Calculated properties

crystal & space group & system & method & remark & result & experiment \\
\hline
ordered Hf$_{0.5}$Ti$_{0.5}$O$_{2}$ & P2$_{1}$, #4 & $\mathrm{V_{Ti}}^{0}$, 24-atom cell & DFT (r2SCAN) & - & total magnetization of the cell 4 μ_B; largest local spin magnetic moment μ$_{spin}$ 0.906 μ_B & - \\
ordered InGa$_{0.5}$Al$_{0.5}$O$_{3}$ & P$\bar{6}$m2, #187 & $\mathrm{Al_{In}}^{0}$, 30-atom cell, from the pure elements & PBE+D3(BJ) & doubtful: it includes the strain energy of another functional's geometry & formation energy E$_{f}$ -2.77 eV & - \\
CuBiOTe & P4/nmm, #129 & $\mathrm{Sb_{Te}}$, 1 in 8 & PBE+D3(BJ) & - & density of states within about 0.4 eV of the Fermi energy 0.185 states/eV per atom & - \\
GaAl$_{5}$N$_{6}$ & P3m1, #156 & $\mathrm{C_{N}}$ (site 5 of 6), 1 in 24 & SevenNet-0 (machine-learned potential) & - & substitution energy 3.26 eV & - \\
ordered InSe$_{0.5}$S$_{0.5}$ & P$\bar{3}$m1, #164 & - & DFT (r2SCAN) & - & theoretical minimum direct band gap 0.979 eV & - \\
Y2ScInN4 & I-4m2 & neutral N vacancy (next to 2 In, 1 Sc and 3 Y), 32-atom cell, from the pure elements & DFT (PBE) & - & formation energy E$_{f}$ 1.88 eV & - \\
(10$\bar{1}$0) D019 MoCo$_{3}$ surface & P6$_{3}$/mmc, #194 & 4.4 Å film & DFT (PBE) & - & magnetic moment 0.59 μ_B/atom & - \\
BaSrCa2Ti4O12 & I4/mmm & - & DFT (PBE) & doubtful: the cell and its end members may not have kept one structure & alloy formation enthalpy from the P4/mmm parent compounds BaCaTi$_{2}$O$_{6}$ and SrCaTi$_{2}$O$_{6}$ 1.971 meV/atom & - \\
Ni$_{2}$TlS$_{2}$ & - & (101)-cut slab, about 7 Å thick, with Te for the outermost S & HSE03 & - & theoretical energy gap 0.00 eV & - \\
(110) ZnTe surface & - & 6.4 Å film & Stillinger-Weber (force field) & - & surface energy per unit area 0.72 J/m^2 & surface energy 0.56 J/m² ((110) face, fracture energy, fracture experiments) \\
ordered Sn$_{0.5}$Ge$_{0.5}$Sb$_{2}$S$_{1.5}$Te$_{2.5}$ & Pm, #6 & - & DFT (LDA) & doubtful: it includes the strain energy of another functional's geometry & alloy formation enthalpy from the Pm parent compounds Ge$_{2}$Sb$_{4}$S$_{3}$Te$_{5}$ and Sn$_{2}$Sb$_{4}$S$_{3}$Te$_{5}$ 8.538 meV/atom & - \\
ReAg$_{2}$Cl$_{6}$ & R$\bar{3}$, #148 & 2D sheet, 2 layers & rev-vdW-DF2 & - & electron affinity χ 5.68 eV & - \\
Ti$_{4}$C$_{3}$ & C2/m, #12 & $\mathrm{C_{i}}^{0}$, under +3% of biaxial strain in the (10-10) plane, 28-atom cell & DFT (LDA) & - & density of states within about 0.4 eV of the Fermi energy 0.505 states/eV per atom & - \\
Ba$_{2}$SrTi$_{3}$O$_{9}$ & P4mm, #99 & - & hybrid DFT (HSE06) & - & theoretical widest gap in the density of states around E$_{F}$ 3.222 eV; theoretical HOMO-LUMO gap 3.222 eV & - \\
Ga4P3N & P-43m & - & DFT (r2SCAN) & doubtful: it includes the strain energy of another functional's geometry & alloy formation enthalpy from the F$\bar{4}$3m parent compounds GaP and GaN 161.9 meV/atom & - \\
YNbC$_{2}$ & R$\bar{3}$m, #166 & - & DFT (PBE) & - & unit-cell parameter a 3.307 Å; unit-cell parameter c 16.77 Å & - \\